First-principles data

Formula, Space group, Method, Remark, ΔEf [eV per atom]
Mo2Ni, No. 140, PBEsol, -, 0.1
Zr3GaO, Cmcm, LDA, doubtful: it includes the strain energy of another functional's geometry, -1.6
C2Ge3Si2Sn, No. 25, r2SCAN, -, 0.6
Cd3HgO6Zn2, No. 12, TM, doubtful: it includes the strain energy of another functional's geometry, -1.1